Simulation summary

Sc$_4$Hf$_2$Tc$_3$Al$_3$ (P-3m1), gap: HSE06; r2SCAN, with independent particles; thickness for OD 3 at 193 nm: 49 nm; refractive index n of the film at 193 nm: 1.22; film extinction coefficient at 193 nm: 2.27
Al$_4$GeC$_4$ (P6$_3$mc); DFT-HSE06; calculated band gap: 1.30 eV